- Cp2MoH2/purge/H2O/purge sequence for thermal ALD of Mo on Mo(110), doses: 10 Pa for 2 s then 100 Pa for 10 s, with 5 s purges: a mean-field microkinetic model on r²SCAN+rVV10//rev-vdW-DF2 (worse than guessing on published processes) (remark: this model missed its lab check; the model has no sink for the precursor's carbon, so any that stays limits growth; saturation is unsure, as dense layers rebuild the surface; no growth of Mo, with solid C favoured; that may be false, as this functional puts deposition too far uphill) net Mo loading per cycle at T = 100 °C 0.00 atoms/nm², net Mo loading per cycle at T = 200 °C 0.00 atoms/nm², net Mo loading per cycle at T = 300 °C 0.00 atoms/nm²